Calculated properties

* the gas-phase reaction Hf(CH3)2Cp2 + Si(OH)2(OSiH3)2 → Hf(OSi(OH)(OSiH3)2)(CH3)Cp2 + CH4, second reactant: a molecular model of a geminal silanol; surface modeled: silica: ωB97X-D3(BJ) r(Hf–C) of the reacting bond in the first reactant 2.25 Å, MBO(Hf–C) for the reacting bond in the first reactant 1.07, Hirshfeld charge of Hf in the first reactant 0.53 e, reacting H-O bond distance in reactant 2 0.96 Å, Mayer bond order of the reacting H-O bond in the second reactant 0.93
* amorphous indium gallium oxide with an atomic In:Ga ratio of 1:2, O atom (bonded to 1 In and 2 Ga; 3.76 Å from the defect) at an O vacancy holding two H (charge +2; as one H on metal and a hydroxyl; the missing O was bonded to 4 Ga; nearest metals Ga at 1.8 Å, Ga at 2.0 Å, Ga at 2.2 Å, Ga at 2.2 Å and Ga at 3.3 Å): HSE06 on r2SCAN geometries (remark: such values missed their lab check; a learned potential made the glass) ¹⁷O quadrupolar coupling constant C_Q 5.35 MHz
* gas-phase reaction e + ReH → H⁺ + Re + 2e: ωB97M-V//ωB97X-D3(BJ) (remark: not checked against measurements) 0 K thermochemical limit for the reaction 15.55 eV
* Al(NMe2)3 adsorbed on Si(100)-(2×1), with one Cl on each dimer atom, coverage 0.85 per nm², reacted: AlC6H18N3Cl (with Cl from the surface, on Si): r2SCAN+rVV10 (remark: not checked against measurements; counts from the monomer, though the vapour can be largely dimers; other products may be lower) reactive adsorption energy from the gas (negative if exothermic) -0.95 eV